{"compound": "TiCl4 adsorbed on Mo(110)-(2×1)-O with 0.5 ML O in threefold hollows", "system": "coverage 0.89 per nm², reacted: split into TiCl2 (on Mo and O) and 2 × Cl (on Mo), 2 Ti-Cl bonds opened", "method": "vdW-DF2", "remark": "not checked against measurements; other products may be lower", "reactive adsorption energy from the gas (negative if exothermic) [eV]": -1.77}
{"compound": "O2/a-SiO2 (2.1 OSiMe3 nm⁻², 2.1 OH nm⁻²)", "system": "coverage 0.69 per nm², reacted: CH3O2 (with CH3 from the surface, on Si)", "method": "r2SCAN+rVV10", "remark": "not checked against measurements; one small patch, and a learned potential made the glass; the surface is metastable, as it has a lower form; other products may be lower", "reactive adsorption energy from the gas (negative if exothermic) [eV]": -1.73}
{"compound": "HCl adsorbed on bare tetragonal SrTiO3(001) with TiO2 termination", "system": "coverage 0.83 per nm², reacted: split into Cl (on Ti) and H (on O), 1 Cl-H bond opened", "method": "RPBE-D3//r2SCAN+rVV10", "remark": "not checked against measurements; the real surface's reconstruction is left out; other products may be lower", "reactive adsorption energy from the gas (negative if exothermic) [eV]": -1.82}
{"compound": "adsorbed BF3 on clean Pnma NiSi(010), with b the shortest cell edge", "system": "coverage 0.89 per nm², reacted: split into BF2 (on Si) and F (on Si), 1 B-F bond opened", "method": "r2SCAN+rVV10", "remark": "not checked against measurements; the thin slab distorts; the surface is metastable, as it has a lower form; other products may be lower", "reactive adsorption energy from the gas (negative if exothermic) [eV]": -1.21}
{"compound": "AlMe2(OiPr) adsorbed on bare Si0.5Ge0.5(100), with buckled dimers (p(2×2))", "system": "coverage 0.82 per nm², reacted: split into AlC4H10O (on Ge and Si) and CH3 (on Si), 1 Al-C bond opened", "method": "RPBE-D3//r2SCAN+rVV10", "remark": "the same calculation in r2SCAN+rVV10 missed its lab check; one random arrangement of the alloy; counts from the monomer, though the vapour can be largely dimers; other products may be lower", "reactive adsorption energy from the gas (negative if exothermic) [eV]": -2.52}
{"compound": "SiMe3(NMe2) adsorbed on GaN(0001), with OH on three in four of the top Ga atoms and H2O on the rest", "system": "coverage 0.95 per nm², reacted: SiC5H16N (with H from the surface, unbound)", "method": "RPBE-D3//r2SCAN+rVV10", "remark": "not checked against measurements; the slab has an unscreened polarization field; the surface is metastable, as it has a lower form; other products may be lower", "reactive adsorption energy from the gas (negative if exothermic) [eV]": -0.83}
{"compound": "Si(100)-(2×1) with one F on each dimer atom and adsorbed SF6", "system": "coverage 0.85 per nm², reacted: split into SF4 (unbound) and 2 × F (on Si), 2 S-F bonds opened", "method": "HSE06-D3//r2SCAN+rVV10", "remark": "not checked against measurements; other products may be lower", "reactive adsorption energy from the gas (negative if exothermic) [eV]": -3.81}
{"compound": "HCl adsorbed on the hydroxylated α-Al2O3 (0001) surface (15.3 bridging OH nm⁻²)", "system": "coverage 0.73 per nm², reacted: split into Cl (unbound) and H (on O), 1 Cl-H bond opened", "method": "r2SCAN+rVV10", "remark": "not checked against measurements; other products may be lower", "reactive adsorption energy from the gas (negative if exothermic) [eV]": -1.04}
{"compound": "MeSO3H adsorbed on β-Si3N4(0001) with 6.0 NH2 and 6.0 NH per nm²", "system": "coverage 0.67 per nm², reacted: split into CH3SO3 (unbound) and H (on N), 1 O-H bond opened", "method": "HSE06-D3//r2SCAN+rVV10", "remark": "not checked against measurements; other products may be lower", "reactive adsorption energy from the gas (negative if exothermic) [eV]": -1.64}
{"compound": "F2 adsorbed on amorphous HfO2 with 6.7 OH per nm²", "system": "coverage 0.84 per nm², reacted: split into 2 × F (on Hf), 1 F-F bond opened", "method": "RPBE-D3//r2SCAN+rVV10", "remark": "not checked against measurements; one small patch, and a learned potential made the glass", "reactive adsorption energy from the gas (negative if exothermic) [eV]": -3.59}
{"compound": "MeSO3H adsorbed on TiN(111), with a full layer of NH in the places of the next N", "system": "coverage 1.08 per nm², reacted: split into CH3SO3 (unbound) and H (on N), 1 O-H bond opened", "method": "vdW-DF2", "remark": "not checked against measurements; an idealized termination; other products may be lower", "reactive adsorption energy from the gas (negative if exothermic) [eV]": -1.03}
{"compound": "HF adsorbed on bare θ-TaN(0001), ending in Ta", "system": "coverage 1.12 per nm², reacted: split into F (on Ta) and H (on Ta), 1 F-H bond opened", "method": "vdW-DF2", "remark": "the same calculation in r2SCAN+rVV10 missed its lab check; the surface is metastable, as it has a lower form", "reactive adsorption energy from the gas (negative if exothermic) [eV]": -3.34}
{"compound": "MgCp2 adsorbed on Ge(100)-(2×1), with one Cl on each dimer atom", "system": "coverage 0.78 per nm², reacted: MgC10H10Cl (with Cl from the surface, on Cl and Ge), 4 Mg-C bonds opened", "method": "ωB97M-V//r2SCAN+rVV10", "remark": "not checked against measurements; other products may be lower", "reactive adsorption energy from the gas (negative if exothermic) [eV]": -1.25}
{"compound": "trimethylsilyl chloride on clean Ru(0001)", "system": "coverage 0.99 per nm², reacted: split into SiC3H9 (on Ru) and Cl (on Ru), 1 Si-Cl bond opened", "method": "r2SCAN+rVV10", "remark": "this method missed its lab check; other products may be lower", "reactive adsorption energy from the gas (negative if exothermic) [eV]": -2.24}
{"compound": "CF2 on unpassivated Cu2O(111)", "system": "coverage 0.81 per nm², reacted: split into CF (on Cu and O) and F (on Cu), 1 C-F bond opened", "method": "RPBE-D3//r2SCAN+rVV10", "remark": "not checked against measurements; other products may be lower", "reactive adsorption energy from the gas (negative if exothermic) [eV]": -2.62}
{"compound": "EtSH adsorbed on bare W(110)", "system": "coverage 0.88 per nm², reacted: split into C2H5S (on W) and H (on W), 1 S-H bond opened", "method": "vdW-DF2", "remark": "the same calculation in r2SCAN+rVV10 missed its lab check; other products may be lower", "reactive adsorption energy from the gas (negative if exothermic) [eV]": -2.42}
{"compound": "SiMe3Cl adsorbed on hydroxylated wurtzite ZnO(10-10), with 3.0 terminal OH, 3.0 bridging OH and 3.0 H2O per nm²", "system": "coverage 0.75 per nm², reacted: split into SiC3H10O (with OH from the surface, unbound) and Cl (on Zn), 1 Si-Cl bond opened", "method": "r2SCAN+rVV10", "remark": "not checked against measurements; other products may be lower", "reactive adsorption energy from the gas (negative if exothermic) [eV]": -1.40}
{"compound": "HCOOH over a complete fcc-hollow H adlayer on Co(0001)", "system": "coverage 1.19 per nm², reacted: CH3O2 (with H from the surface, on Co)", "method": "r2SCAN+rVV10", "remark": "not checked against measurements; other products may be lower", "reactive adsorption energy from the gas (negative if exothermic) [eV]": -0.39}
{"compound": "SiMe3(NEt2) adsorbed on hydroxylated anatase TiO2(001), with 4.7 terminal OH per nm²", "system": "coverage 0.78 per nm², reacted: SiC7H20N (with H from the surface, unbound)", "method": "HSE06-D3//r2SCAN+rVV10", "remark": "not checked against measurements; the real surface's reconstruction is left out; other products may be lower", "reactive adsorption energy from the gas (negative if exothermic) [eV]": -1.36}
{"compound": "SF4 on unpassivated RuAl(110)", "system": "coverage 1.00 per nm², reacted: split into SF (on Ru), F (on Al) and 2 × F (on Al and Ru), 3 S-F bonds opened", "method": "r2SCAN+rVV10", "remark": "this method missed its lab check; other products may be lower", "reactive adsorption energy from the gas (negative if exothermic) [eV]": -7.06}
{"compound": "HBr on the (111) face of fluorinated bixbyite In2O3 with 3.4 bridging F/nm²", "system": "coverage 0.56 per nm², reacted: split into Br (on In) and H (on O), 1 Br-H bond opened", "method": "r2SCAN+rVV10", "remark": "not checked against measurements; other products may be lower", "reactive adsorption energy from the gas (negative if exothermic) [eV]": -2.04}
{"compound": "DMAC (AlMe2Cl) on bare AlN(10-10)", "system": "coverage 1.08 per nm², reacted: split into AlCH3Cl (on Al and N) and CH3 (on Al), 1 Al-C bond opened", "method": "RPBE-D3//r2SCAN+rVV10", "remark": "not checked against measurements; counts from the monomer, though the vapour can be largely dimers; other products may be lower", "reactive adsorption energy from the gas (negative if exothermic) [eV]": -3.50}